Calculated properties

[r2SCAN] Cr2O6ScV (space group R3, #146), neutral H interstitial, periodic cell with 40 atoms: net spin moment of the cell = 15 μB, largest spin moment on one atom = 2.518 μB
[HSE06] BaTiO3 (barium titanate) (space group C2221, #20), Mg incorporated on the Ba sublattice (site 1 of 2), 1 of 6 replaced (remark: doubtful: it includes the strain energy of another functional's geometry): substitution energy = 2.2 eV
[r2SCAN] AlCuMo2Ru4 (space group R-3m, #166), (11-20) surface plane, 10.6 Å thick film: surface energy = 2.7 J/m2
[r2SCAN] Cl2H2MgO (space group Pnma, #62), (100) surface plane, 13.2 Å thick film: ionization energy = 7.6 eV
[r2SCAN] Mo4Se10Ta (space group P1, #1), two-dimensional crystal, 2L: density of states within about 0.2 eV of the Fermi level = 0.332 states/eV per atom
[TASK] Cd2Pb2Se5Sn (space group R-3m, #166), (11-20) surface plane, 8.4 Å thick film: computed band gap = 1.7 eV
[r2SCAN] Ag8In (space group I4/mmm, #139), (001) surface plane, 8.3 Å thick film: mean distance to the nearest neighbour = 2.871 Å, distance between the film's outermost nuclei = 6.739 Å, shortest distance between two atoms = 2.859 Å
[LDA] Cd2STe (space group R3m), neutral Cu interstitial, 48-atom cell, from the pure elements (remark: doubtful: it includes the strain energy of another functional's geometry): defect formation energy = 1.5 eV
[HSE03] Rb4IrO4 (space group C2/m), (010) surface, 6.5 Å film: electron affinity = 0.7 eV
[HSE06] GdTe3 (gadolinium tritelluride), two-dimensional crystal (remark: doubtful): spin polarisation near the Fermi level = 2.71 %
[r2SCAN+rVV10] FeGa4Sr (space group Pmma, #51): density of states within about 0.4 eV of the Fermi level = 0.401 states/eV per atom, spin polarisation near the Fermi level = -34.79 %, largest spin moment on one atom = 1.929 μB
[PBEsol] AgAu5Mn2Pd3 (space group Cm, #8): density of states within about 0.4 eV of the Fermi level = 0.387 states/eV per atom, spin polarisation near the Fermi level = -24.05 %, largest spin moment on one atom = 4.020 μB, energy of mixing from Mn2Pd3Au6 and Mn2Pd3Ag6 in the C2/m structure = -12.80 meV/atom